Formula, Space group, Case, Theory, Remark, Result, experimental value
Ba1 O6 Pb1 Sn2, #123, uniaxial strain ∥ [001]: -0.5%, WC, doubtful, hole effective mass (harmonic mean over directions) 1.273 mₑ, -
Bi1 Sb1 Se1 Te2, #8, "+3% equibiaxial strain in (001), other strain components zero", PBE+D3(BJ), doubtful: the gap is so narrow that the bands may be inverted, hole effective mass (harmonic mean over directions) 0.532 mₑ, -
boron phosphide, #187, +2% (0001) biaxial strain, rev-vdW-DF2, doubtful, hole effective mass (harmonic mean over directions) 0.369 mₑ; strain energy E_s 19.26 meV atom⁻¹, -
ordered Hf0.25Zr0.75O2, #121, -0.75% (110) biaxial strain, r²SCAN, doubtful, hole effective mass (harmonic mean over directions) 1.654 mₑ, -
Al2 Nb1 S8 Ta1, #5, -1.5% (001) biaxial strain, GGA-PBEsol, doubtful, hole effective mass (harmonic mean over directions) 1.006 mₑ, -
nickel monoxide, #166, uniaxial strain ∥ [0001]: +2.4%, revPBE, doubtful, hole effective mass (harmonic mean over directions) 1.380 mₑ, "unstrained NiO (rocksalt, Fm-3m): hole mass = 6 m_e"
SnSiC2, P-4m2, -, GGA-PBEsol, -, hole effective mass (harmonic mean over directions) 0.362 mₑ, -
rutile zinc difluoride, #136, uniaxial strain ∥ [001]: -3%, GGA-PBE, doubtful, hole effective mass (harmonic mean over directions) 1.692 mₑ, -
In1 O4 Sc1 Zn1, #160, "+2.25% equibiaxial strain in (11-20), other strain components zero", r²SCAN, -, "hole effective mass (harmonic mean over directions) 1.953 mₑ; average in-plane normal stress (+ tensile, − compressive) 7.041 GPa", -
rock-salt magnesium sulphide, -, "+2.25% equibiaxial strain in (111), other strain components zero", RPBE, -, hole effective mass (harmonic mean over directions) 0.526 mₑ, -
Ge2 N4 Si1, #9, -1% (001) biaxial strain, PBE+D3(BJ), doubtful, hole effective mass (harmonic mean over directions) 1.387 mₑ, -
Hf3ZrO8, P-4m2, +1.2% biaxial strain in the (001) plane, DFT-LDA, doubtful, hole effective mass (harmonic mean over directions) 1.610 mₑ, -